Simulation summary

Formula, Symmetry, Case, Functional, Remark, Result
RbTeO3, Fm-3m, (100) surface, DFT (r2SCAN), may be polar, surface energy 0.35 J/m^2
ZnSe₂O₅, Pbcn, -, r2SCAN+D4, -, magnetic moment per atom 0.00 μ_B/atom
Al₂SiO₅, Cmcm, carriers: holes, "full matrix elements in PBEsol, on HSE06's bands", -, hole mobility calculated with full matrix elements 14 cm²/Vs
zirconium tin selenide (ZrSn₂Se₄), Pbam, -, r2SCAN+rVV10, -, crystal density 5.37 g/cm^3; decomposition energy ΔEd (compound minus competing phases) 38 meV per atom; cohesion energy 4.30 eV atom⁻¹
La₂CuSbSe₄S, Pnma, -, r2SCAN+rVV10, without LO-TO splitting, highest Γ-point phonon frequency 319 cm-1
magnesium zinc sulfide (MgZnS₂), I4̄2d, -, Boltzmann equation in the hybrid HSE06, -, "HSE06 BTE fraction of phonon thermal conductivity arising from intermode tunneling at 300 K 1.35 %; max/min LTC anisotropy at 300 K (DFT-HSE06 + BTE) 1.09; HSE06-BTE phonon thermal conductivity at 300 K, minimised over all directions 14.30 W/m·K; mean relative phonon linewidth at 300 K (BTE, HSE06) 0.97 %; Tr(κph)/3 at 300 K at the HSE06 level 14.7 W/m·K"
Ti-Nb compound TiNb₂, P2₁/m, (2 1 0) facet, r2SCAN+rVV10, -, surface energy 2.53 J/m^2
barium nickel oxide (BaNiO₃), R3̄m, "(011̄5) facet, without spin polarization", DFT (r2SCAN), may be polar, surface energy 1.23 J/m^2
Ge₄Te₃Se, R3m, -, r2SCAN+rVV10, -, crystal density 5.98 g/cm^3; decomposition energy ΔEd (compound minus competing phases) 45 meV per atom; cohesion energy 3.37 eV atom⁻¹
lanthanum indium nitride (La₂InN₃), Pnma, -, DFT (r2SCAN), -, crystal density 7.36 g/cm^3; decomposition energy ΔEd (compound minus competing phases) -10 meV per atom; cohesion energy 5.17 eV atom⁻¹
NiAs₂O₆, P3̄1m, -, r2SCAN+U, -, calculated minimum direct band gap 3.76 eV
Bi25FeO39, P1, -, "r2SCAN+U, with HSE06's ε∞", -, static dielectric constant ε0 43.7